Simulation summary

Task: estimate the r²SCAN result for an O vacancy (charge +1; the missing O was bonded to 3 In; nearest metals In at 1.9 Å, In at 2.0 Å, In at 2.6 Å, Ga at 2.9 Å and In at 3.1 Å) in low-density a-InGaZnO₄ (ρ = 5.53 g/cm³) (remark: not checked against measurements; a learned potential made the glass; this form is never the stable one in HSE06).
Answer: standard deviation of the whole ESR pattern from In, Ga and H hyperfine splittings 280.7 mT, standard deviation of the whole ESR pattern from In, Ga and H hyperfine splittings (without the nucleus that adds most) 145.8 mT and participation ratio of the spin (as a share of a cell of about 170 atoms) 0.055